DFT results

With OFR2, we obtain for PbCdSe2 (space group Pmc21) an E_f of -0.53 eV atom⁻¹.